Simulation summary

Formula, Symmetry, Case, Theory, Remark, Surface energy [J/m2], experiment
rock-salt NaCl, Fm-3m, (210) surface, r²SCAN, -, 0.32, NaCl (Fm-3m): surface energy 0.3 J/m² (experimental)
YPS4, No. 142, (213)-oriented surface, r²SCAN, -, 0.31, -
Ag2F3, R-3c, (10-14) surface, r²SCAN, perhaps lowered by a distortion, 0.24, -
TiIrGe, No. 46, (101)-oriented surface, r²SCAN, -, 1.52, -